Computed values

film of Pd(110) [Fm-3m] on Al2O3(100) [C2/m] / r²SCAN+rVV10 with HSE06 band edges (remark: this method failed a lab check: a barrier's change between two metals on one substrate) / n-type Schottky barrier 2.70 eV / p-type Schottky barrier 3.94 eV